{"compound": "monoclinic hafnium dioxide", "space_group": "P21/c", "system": "point defect C(O), on the O site with 3 Hf neighbours at a mean 2.08 Å, net spin 1 μB at charge +3 and 0 μB at charge +2", "method": "r2SCAN", "remark": "it has rearranged away from the named sites; one charge is never the lowest (negative U); the spin is unsure; such values missed their lab check", "relaxation energy (charge +3, from the geometry of charge +2) [eV]": 1.14, "Huang Rhys factor (charge +3, from the geometry of charge +2)": 26, "effective phonon energy (charge +3, along the +3/+2 configuration coordinate) [meV]": 37, "relaxation energy (charge +2, from the geometry of charge +3) [eV]": 1.05, "Huang Rhys factor (charge +2, from the geometry of charge +3)": 26, "effective phonon energy (charge +2, along the +3/+2 configuration coordinate) [meV]": 35}